DFT results

A Zn atom (with a share of the trapped electrons; neighbours O at 1.94, 1.96 and 2.06 Å; nearest metal In at 2.65 Å; 4.12 Å from the defect) at interstitial H (charge -1; as a hydroxyl; nearest metals In at 2.5 Å, In at 2.6 Å, In at 2.6 Å, In at 2.8 Å and In at 2.9 Å) in amorphous In-Zn oxide (In:Zn = 5:1) was studied in LAK ΔSCF on r2SCAN geometries (remark: not checked against measurements; a learned potential made the glass; it may ionize in a larger cell; metals trap two of the electrons, and in HSE06 such forms are almost never as stable as charge +1; without the cell's charged background, about 0.2 eV higher per unit of positive charge), where its core-level Zn 2p binding-energy shift (relative to its element's mean in the defect-free film) equals -0.21 eV. Within r2SCAN + Landauer transport, the bcc Mo(110) / Ca-terminated CrB-type CaSi(010) junction (sequence from the lowest layer up, 15:6 near-coincidence of surface cells, strains within 0.5%, 19° rotation between one crystal's close-packed rows and the next's) (remark: this method missed its lab check on sharp joins of pure metals; an idealized interface; a layer is distorted or partly rebuilt; may not be converged; sensitive to the cell, as the crystal has few channels; a lower structure may exist) is found to have a specific resistance of 14.7 fΩ m², a mean electron reflection probability (incident from the upper CaSi) of 66.4 % and a Landauer conductance per area of 0.05487 ×10¹⁵ S/m². An ordered monolayer of the phosphonic acid C11H25O3P (R-PO(OH)2 → RPO3H* + ½ H2, R = undecyl) on bare Pt(111) (5 molecules per nm², 1 per cell) was studied in r2SCAN+rVV10 on rev-vdW-DF2 geometries (remark: not checked against measurements; includes a rearrangement of the surface), where its reaction energy per molecule (from the uncoated surface and the gas, negative if favourable) equals -1.92 eV. the monocation [Ce(C₄H₄O₄)(H₂O)₈]⁺ in water solution (capped square antiprismatic, doublet, ligand bound by 1 carboxyl O; ligand, in any protonation state: succinate) was studied in B3LYP-D4/C-PCM with 12 explicit outer waters, where its mean bond length from Ce to the ligand's carboxyl O equals 2.455 Å, its mean bond length from Ce to water equals 2.648 Å, its number of hydrogen bonds donated to the outer waters equals 12 and its number of hydrogen bonds accepted from the outer waters equals 8. An O atom (bonded to 2 In, 1 Ga and 1 Zn; 3.96 Å from the defect) at interstitial H (charge +1; as a hydroxyl; nearest metals Zn at 2.5 Å, In at 2.6 Å, Zn at 2.7 Å, Ga at 2.9 Å and Zn at 2.9 Å) in amorphous In-Ga-Zn-O (In:Ga:Zn = 2:1:1) was studied in DFT (r2SCAN) (remark: not checked against measurements; a learned potential made the glass; includes a lasting rearrangement of the glass; without the cell's charged background, about 0.2 eV higher per unit of positive charge; with the core hole its sign may differ), where its initial-state O 1s binding-energy shift (relative to its element's mean in the defect-free film) equals -0.23 eV and its initial-state O 1s binding-energy shift (relative to the same atom without the defect) equals -0.06 eV. An O atom (neighbours Ga at 1.91 Å (which has 5 O), In at 2.06 Å (6 O), In at 2.18 Å (6 O), In at 2.32 Å (6 O); 2.36 Å from the defect) at an O vacancy (charge +2; the missing O was bonded to 3 In and 1 Zn; nearest metals In at 2.3 Å, In at 2.3 Å, Zn at 2.5 Å, In at 2.5 Å and Ga at 3.4 Å) in amorphous In-Ga-Zn oxide (In:Ga:Zn = 3:2:1) was studied in r2SCAN ΔSCF (remark: not checked against measurements; a learned potential made the glass; includes a lasting rearrangement of the glass; without the cell's charged background, about 0.2 eV higher per unit of positive charge), where its core-level O 1s binding-energy shift (relative to its element's mean in the defect-free film) equals 0.09 eV. the SiH₃SiH₂SiH₂–H bond-breaking step Si₃H₈* → SiH₃SiH₂SiH₂* + H* on Si-terminated TaSi₂(101̄2) with 3.9 N(CH₃)₂ nm⁻² preadsorbed (in-plane cell area 1.53 nm²) was studied in harmonic transition-state theory on rev-vdW-DF2 (remark: this method missed its lab check on clean surfaces' barriers; an adsorbed state may be short-lived; it may split as it lands; the surface itself rearranges; the layer rearranges into a higher form than its reference, and a lower one may exist), where its log10 of the forward rate constant in s⁻¹ (200 °C) equals 6.1, its log10 of the forward rate constant in s⁻¹ (300 °C) equals 6.7 and its log10 of the forward rate constant in s⁻¹ (400 °C) equals 7.1. Within DFT-PBEsol, Ca and Zr co-doped wurtzite GaN (8.33% and 8.33% of cation sites, respectively) ((0001)-oriented film at 0% epitaxial strain, biaxial, one Ga₄₀Ca₄Zr₄N₄₈ special quasirandom structure, uniform switching through the hexagonal layered (h-BN-type) phase) (remark: not checked against measurements) is found to have a switching barrier of 409.8 meV per formula unit, an energy of the reversed state relative to the start, with the dopants left in place of 12.5 meV per formula unit and a spontaneous polarization (half the charge switched along c) of 123.0 μC/cm².